Computed values

orthorhombic Ta₃NbOs₂ (space group Cmmm) by r2SCAN => small-sphere absorption in water over the 400–700 nm range 8.7 μm²/μm³, small-sphere absorption in water over the 700–1350 nm range 3.0 μm²/μm³
YRhAl (space group Pnma) by r2SCAN => small-sphere absorption in water over the 400–700 nm range 16 μm²/μm³, small-sphere absorption in water over the 700–1350 nm range 4.8 μm²/μm³
La2Rh2PtSi3 (space group Amm2) by r2SCAN => small-sphere absorption in water over the 400–700 nm range 17 μm²/μm³, small-sphere absorption in water over the 700–1350 nm range 6.1 μm²/μm³
orthorhombic Cu₂SnSe₂S (space group Cmc2₁) by r2SCAN => small-sphere absorption in water over the 400–700 nm range 11 μm²/μm³, small-sphere absorption in water over the 700–1350 nm range 4.1 μm²/μm³
monoclinic AgTi₄S₈ (space group C2/m) by r2SCAN => small-sphere absorption in water over the 400–700 nm range 15 μm²/μm³, small-sphere absorption in water over the 700–1350 nm range 5.0 μm²/μm³
orthorhombic Ca₅Ag₆In (space group Immm) by r2SCAN => small-sphere absorption in water over the 400–700 nm range 37 μm²/μm³, small-sphere absorption in water over the 700–1350 nm range 3.8 μm²/μm³
tetragonal Cu₂SbSe₄ (space group P4̄2m) by r2SCAN => small-sphere absorption in water over the 400–700 nm range 12 μm²/μm³, small-sphere absorption in water over the 700–1350 nm range 13 μm²/μm³
orthorhombic LaNiAl (space group Pnma) by r2SCAN => small-sphere absorption in water over the 400–700 nm range 13 μm²/μm³, small-sphere absorption in water over the 700–1350 nm range 4.2 μm²/μm³
monoclinic La₅RuPt₂ (space group C2/m) by r2SCAN => small-sphere absorption in water over the 400–700 nm range 20 μm²/μm³, small-sphere absorption in water over the 700–1350 nm range 5.7 μm²/μm³
tetragonal BaCu₆As₄ (space group I4/mmm) by r2SCAN => small-sphere absorption in water over the 400–700 nm range 28 μm²/μm³, small-sphere absorption in water over the 700–1350 nm range 6.0 μm²/μm³
tetragonal HfTi₄Cu (space group P4/mmm) by r2SCAN => small-sphere absorption in water over the 400–700 nm range 17 μm²/μm³, small-sphere absorption in water over the 700–1350 nm range 4.0 μm²/μm³
tetragonal MnNi₂AgN (space group P4/mmm) by r2SCAN => small-sphere absorption in water over the 400–700 nm range 18 μm²/μm³, small-sphere absorption in water over the 700–1350 nm range 6.3 μm²/μm³
tetragonal HfZrPdAg (space group P4mm) by r2SCAN => small-sphere absorption in water over the 400–700 nm range 14 μm²/μm³, small-sphere absorption in water over the 700–1350 nm range 4.2 μm²/μm³
Y3RhIrPtZn3 (space group P-6) by r2SCAN => small-sphere absorption in water over the 400–700 nm range 17 μm²/μm³, small-sphere absorption in water over the 700–1350 nm range 4.8 μm²/μm³
monoclinic Mg₂ZnAl₃ (space group Cm) by r2SCAN => small-sphere absorption in water over the 400–700 nm range 5.7 μm²/μm³, small-sphere absorption in water over the 700–1350 nm range 2.8 μm²/μm³
BaSr3Ag4 (space group Im-3m) by r2SCAN => small-sphere absorption in water over the 400–700 nm range 26 μm²/μm³, small-sphere absorption in water over the 700–1350 nm range 18 μm²/μm³
rhombohedral La₂PtAl₆Si₄ (space group R3̄m) by r2SCAN => small-sphere absorption in water over the 400–700 nm range 12 μm²/μm³, small-sphere absorption in water over the 700–1350 nm range 5.5 μm²/μm³
tetragonal Pd₁₂Cu₃Ag (space group P4/mmm) by r2SCAN => small-sphere absorption in water over the 400–700 nm range 17 μm²/μm³, small-sphere absorption in water over the 700–1350 nm range 3.6 μm²/μm³
tetragonal Ca₅AuZn₂ (space group I4/mcm) by r2SCAN => small-sphere absorption in water over the 400–700 nm range 49 μm²/μm³, small-sphere absorption in water over the 700–1350 nm range 5.1 μm²/μm³
rhombohedral AcHI (space group R3̄m) by r²SCAN+rVV10 => small-sphere absorption in water over the 400–700 nm range 22 μm²/μm³, small-sphere absorption in water over the 700–1350 nm range 4.4 μm²/μm³
hexagonal Pt₂Au₇ (space group P6̄2m) by r2SCAN => small-sphere absorption in water over the 400–700 nm range 21 μm²/μm³, small-sphere absorption in water over the 700–1350 nm range 4.8 μm²/μm³
Pd2O3 (space group Cmmm) by r2SCAN => small-sphere absorption in water over the 400–700 nm range 17 μm²/μm³, small-sphere absorption in water over the 700–1350 nm range 4.3 μm²/μm³
cubic mercury(II) telluride (space group F4̄3m) by r²SCAN+rVV10 => small-sphere absorption in water over the 400–700 nm range 14 μm²/μm³, small-sphere absorption in water over the 700–1350 nm range 2.5 μm²/μm³
tetragonal ScTa₂Al₄ (space group I4/mmm) by r2SCAN => small-sphere absorption in water over the 400–700 nm range 14 μm²/μm³, small-sphere absorption in water over the 700–1350 nm range 5.2 μm²/μm³